Calculated properties

At the r²SCAN level, calcite-type gallium orthoborate [R-3c] shows an electron effective mass m* of 0.57 m_e.
According to GGA-PBE, Sr2HfSnO6 [P4/mmm] (at 4 GPa) has an electron effective mass m* of 0.31 m_e.
At the GGA-PBE level, ScCdInO4 [Imma] shows an electron effective mass m* of 0.26 m_e.
According to PBE+D3(BJ), GaIn3TeSe3 [P3m1] has an electron effective mass m* of 0.07 m_e.
At the r²SCAN level, GeC7 [P-43m] (+0.5% biaxial strain parallel to (001)) shows an electron effective mass m* of 0.41 m_e.
At the GGA-PBE level, MgLiP [P4/nmm] shows an electron effective mass m* of 0.43 m_e.
According to rSCAN, AlGaIn2O6 [P-6m2] (-2% biaxial strain parallel to (11-20)) has an electron effective mass m* of 0.26 m_e.
At the GFN1-xTB (tight binding) level, ordered Hf0.25Ti0.75O2 [C2/m] (remark: doubtful) shows an electron effective mass m* of 1.30 m_e.
According to LDA, Cd4PbS4Se [I-4m2] (-3% biaxial strain parallel to (100)) has an electron effective mass m* of 0.22 m_e.
According to r²SCAN, HfTiO4 [Pmmm] (+0.75% uniaxial strain along [010]) (remark: doubtful) has an electron effective mass m* of 1.05 m_e.
At the GGA-PBE level, HfZr3O8 [I-42m] (at 6 GPa) shows an electron effective mass m* of 0.78 m_e.
According to PBE+D3(BJ), TiHfBr5Cl3 [P1] (+1.5% biaxial strain parallel to (001)) (remark: doubtful) has an electron effective mass m* of 3.76 m_e.
According to PBE+D3(BJ), AlGaInP3 [Imm2] (+1.5% biaxial strain parallel to (001)) has an electron effective mass m* of 0.12 m_e.
According to vdW-DF-cx, Rb2Ni3S4 [Fmmm] (-0.75% uniaxial strain along [010]) has an electron effective mass m* of 1.13 m_e.
According to GGA-PBEsol, Hf3N2O3 [Cmcm] (uniaxial [100] strain of -2.25%) has an electron effective mass m* of 0.85 m_e.
According to LDA, ordered Sc0.125Al0.875N [Cm] (applied [100]–[001] shear of +1.5%) has an electron effective mass m* of 0.34 m_e.
According to GGA-PBEsol, Na3LiO2 [Pn-3m] has an electron effective mass m* of 0.37 m_e.
According to GGA-PBEsol, ordered K0.5Na0.5Br [P-3m1] (lattice parameters set to KAgBr2 values) has an electron effective mass m* of 0.33 m_e.
At the optB88-vdW level, W3MoS8 [Imm2] (remark: doubtful) shows an electron effective mass m* of 0.63 m_e.
At the GGA-PBE level, Al5GaP5N [Cm] shows an electron effective mass m* of 0.25 m_e.
According to GLLB-SC, ordered Sn0.5Si0.5C [P3m1] has an electron effective mass m* of 0.41 m_e.
According to PBE+D3, TeSnO4 [Cmmm] has an electron effective mass m* of 0.42 m_e.
At the GGA-PBE level, cubic KBH4 [F-43m] (+2% uniaxial strain along [110], other dimensions held) (remark: doubtful) shows an electron effective mass m* of 0.70 m_e.
At the GGA-PBE level, TiZrBa2O6 [P4/mmm] (remark: doubtful) shows an electron effective mass m* of 0.67 m_e.